{"compound": "Tl2Ti2AsPSe10", "space_group": "Cm", "system": "ultrathin sheet, 1-layer slab", "method": "DFT-LDA", "E_vac − E_VBM [eV]": 5.91}
{"compound": "sodium bismuth sulfide", "space_group": "Fdd2", "system": "(100) surface, 8.1 Å thick", "method": "DFT (PBE)", "E_vac − E_VBM [eV]": 4.86}
{"compound": "Ga3AlAs3Sb", "space_group": "Cm", "system": "(010) surface, 8.2 Å thick", "method": "rSCAN", "E_vac − E_VBM [eV]": 5.24}
{"compound": "ZrTiO4", "space_group": "I-4m2", "system": "(100) surface, 7.8 Å film", "method": "DFT (PBEsol)", "E_vac − E_VBM [eV]": 6.85}
{"compound": "AlGa5As6 (aluminum gallium arsenide)", "space_group": "Cm", "system": "(010) surface, 18.3 Å thick", "method": "DFT-LDA", "E_vac − E_VBM [eV]": 5.03}
{"compound": "Na5Cl3Br2", "space_group": "C2/m", "system": "(100) surface, 9.1 Å thick", "method": "HSE06@PBE", "E_vac − E_VBM [eV]": 7.30}
{"compound": "indium phosphide", "system": "(110) slab, ≈8 Å thick, P → As substitution at the outermost P sites", "method": "DFT (PBEsol)", "E_vac − E_VBM [eV]": 4.94}
{"compound": "CdHgSeTe", "space_group": "R3m", "system": "(11-20) surface, 6.7 Å thick", "method": "HSE06+D3(BJ)", "E_vac − E_VBM [eV]": 5.73}
{"compound": "BiSb3Se4Te2", "system": "ultrathin sheet", "method": "LAK", "remark": "doubtful", "E_vac − E_VBM [eV]": 6.01}
{"compound": "YSc4N5 (yttrium scandium nitride)", "space_group": "I4/m", "system": "(001) surface, 6.9 Å thick", "method": "DFT (PBE)", "E_vac − E_VBM [eV]": 3.38}
{"compound": "GaAsP2", "space_group": "Cm", "system": "ultrathin sheet, 1-layer slab", "method": "PBE0@PBE", "remark": "doubtful", "E_vac − E_VBM [eV]": 6.31}
{"compound": "Cd2SeTe", "space_group": "P3m1", "system": "(11-20) surface, 6.8 Å thick", "method": "DFT-LDA", "E_vac − E_VBM [eV]": 5.70}
{"compound": "Mg2CdZnO4 (magnesium cadmium zinc oxide)", "space_group": "P3m1", "system": "(11-20) surface, 6.6 Å thick", "method": "DFT-LDA", "E_vac − E_VBM [eV]": 6.01}
{"compound": "Li2ClI", "space_group": "R-3m", "system": "(11-20) surface, 8.0 Å thick", "method": "DFT (PBE)", "E_vac − E_VBM [eV]": 6.02}
{"compound": "InAlGa2S6", "space_group": "Cm", "system": "(010) surface, 7.4 Å film", "method": "PW91", "E_vac − E_VBM [eV]": 5.21}
{"compound": "SnGeSSe", "space_group": "Pmc21", "system": "ultrathin sheet, layer count 4", "method": "HSE06@PBE", "remark": "doubtful", "E_vac − E_VBM [eV]": 5.12}